Simulation summary

Calculations on Ca4Au4AsP3 (Imm2) with PBEsol (remark: without LO-TO splitting) yield a maximum zone-center phonon frequency (no LO-TO splitting) of 320 cm^-1.